AsCuGeS in R3m, rhombohedral, (11-20) surface plane, 5.7 Å film by r2SCAN meta-GGA → average nearest-neighbor distance 2.271 Å, slab thickness d between the centres of the outermost atoms 4.309 Å, minimum atomic pair distance r_min 2.187 Å
Ge3NiY2 in P6/mmm, hexagonal, neutral nickel-site vacancy (V_Ni), 24-atom cell, from the pure elements by HSE06 hybrid DFT (remark: doubtful: it includes the strain energy of another functional's geometry) → defect formation energy 1.08 eV
Fe2Hf4PdPtSb4 in I-4, tetragonal by DFT-LDA → ΔH_f -0.73 eV/atom
CaF12Ni4Sr in C2/m, monoclinic by CHGNet 0.3.0+D3(BJ) (machine-learned potential) → Voigt–Reuss–Hill shear modulus 18.00 GPa, Hill Young's modulus E_H 48.77 GPa, maximum zone-centre vibrational frequency of the computational cell 395.0 1/cm, mixing energy relative to SrNi2F6 and CaNi2F6 in the P-31m structure 3.975 meV per atom, ν (Hill average) 0.354, polycrystalline longitudinal elastic wave velocity v_l 4.440 km s⁻¹
S3Se2Sr6Te in Cm, monoclinic by r2SCAN meta-GGA (remark: doubtful) → electron effective mass m* 0.40 mₑ
AuC2Rb in P4/mmm, tetragonal, rubidium-site sodium (Na_Rb), 1 in 8 by LC-ωPBE+SOC → computed width of the largest electronic gap close to E_F 7.307 eV, computed E_gap (HOMO-LUMO) 7.307 eV
CrH6K3 in Fm-3m, cubic, (1 1 0) surface plane, 8.9 Å film by DFT (PBEsol) → E_vac − E_CBM 2.05 eV
Cs3RbNa2As2 in P3m1, (11-20) surface, 8.1 Å film by DFT (PBEsol) (remark: doubtful) → E_vac − E_F 2.33 eV
galena (PbS) in Fm-3m, cubic, sulfur-site antimony (Sb_S), 6.25% Sb by DFT-LDA (remark: doubtful) → net spin magnetization integrated over the cell 0.000 μB, highest spin magnetic moment among all atomic sites 0.000 μB
CrMoV2 in Fm-3m, cubic by MACE-MPA-0 (machine-learned potential) → polycrystalline longitudinal elastic wave velocity v_l 6.618 km s⁻¹, transverse sound velocity v_t of the polycrystalline aggregate 2.968 km s⁻¹, θ_D from elastic constants 418.7 K
Mo3TaTi2 in P4mm, tetragonal, (1 1 0) surface plane, 4.4 Å film by DFT (PBEsol) → E_vac − E_F 4.54 eV
RuPt in P4/nmm, (110) surface, 3.8 Å film by r2SCAN+D3(BJ)-ATM → surface energy 2.83 J m⁻²
SC16 AsGa in Pa-3, cubic, gallium-site silicon (Si_Ga), 1 in 32 by r2SCAN meta-GGA (remark: doubtful) → substitutional energy 1.03 eV
Cd4Sc6SiZn in Amm2, orthorhombic by DFT (PBEsol) → ΔH_f -0.38 eV/atom
La4RuIr in Cmmm, (010) surface, 14.2 Å film by HSE06 hybrid DFT → E_vac − E_F 2.68 eV
Al4As3Sb in P3m1, trigonal, neutral lithium in an interstitial position (Li_i), 64-atom cell by DFT (PBEsol) → computed width of the largest electronic gap close to E_F 0.582 eV, computed E_gap (HOMO-LUMO) 0.000 eV
YbNi2P2 in I4/mmm, (100) surface, 7.7 Å film by r2SCAN+rVV10 → DOS near E_F (about ±0.2 eV) 1.067 states/eV per atom
michenerite (BiPdTe), neutral hydrogen in an interstitial position (H_i), 24-atom cell, from the pure elements by r2SCAN meta-GGA → defect formation energy 0.62 eV
Sc3PTe in P21/m, (010) surface, 5.8 Å film by r2SCAN meta-GGA → surface energy 1.30 J m⁻²
Zn8N4HF3 in C222 by DFT (PBEsol) → electron effective mass m* 0.32 mₑ
TaCo7 in Fm-3m by r2SCAN meta-GGA → DOS near E_F (about ±0.4 eV) 0.753 states/eV per atom, spin polarization near the Fermi level -70.08 %, highest spin magnetic moment among all atomic sites 2.087 μB
CCrGaTa in P-3m1, trigonal, (11-20) surface plane, 7.5 Å film by HSE06 hybrid DFT → total magnetic moment per atom 0.77 μB/atom
AuBaGeIn2 in I4mm, tetragonal, (1 0 0) surface plane, 7.0 Å film by optB88-vdW (remark: doubtful: it includes the strain energy of another functional's geometry) → surface energy 0.69 J m⁻²
SrPd4Bi2 in I4/mcm by HSE06 hybrid DFT → DOS near E_F (about ±0.4 eV) 0.421 states/eV per atom